Within r2SCAN, Sc2CrPd9 (space group P4/mmm) is found to have an EFG V_zz (Sc) of -0.11 ×10²¹ V/m², an electric field gradient asymmetry η at the scandium nucleus of 0.00, a size of the Sc NMR quadrupolar coupling C_Q of 0.561 MHz, a highest NQR transition frequency for Sc of 0.120 MHz, an EFG V_zz (Cr) of -0.62 ×10²¹ V/m² and an electric field gradient asymmetry η at the chromium nucleus of 0.00.